Calculated properties

Q: What does HSE06 give for CdGaSbS in R3m, no. 160?
A: The theoretical electronic band gap is 0.87 eV.

Task: estimate the r²SCAN result for Nb₂Fe₃Si in P6₃/mmc, no. 194.
Answer: density 7.89 g cm⁻³, E_compound − E_competing phases -13 meV atom⁻¹, energy of cohesion 5.60 eV atom⁻¹ and total density of states (TDOS) at EF 0.94 per eV per atom

Q: What does PBEsol give for the (11-22) surface of Zr5Sn3 in P63/mcm?
A: The E_vac − EF is 3.87 eV.

Q: What does r²SCAN give for HfFe3Co8Ga4 in R-3m?
A: The formation energy from the elements is -0.27 eV atom⁻¹.

Q: What does r²SCAN give for Mn₃Os₅ in Cmmm, no. 65?
A: The magnetic moment is 0.13 μB per atom.

Task: estimate the r²SCANh result for ZrPdPb in P6₃/mmc, no. 194.
Answer: density 11.22 g cm⁻³ and E_compound − E_competing phases 189 meV atom⁻¹

Q: What does r²SCAN give for Nb₄AlC₂ in P6₃/mmc, no. 194?
A: The formation energy from the elements is -0.54 eV atom⁻¹.

Task: estimate the r²SCAN result for Sc₂ZrN₃ in Immm, no. 71.
Answer: formation energy from the elements -2.15 eV atom⁻¹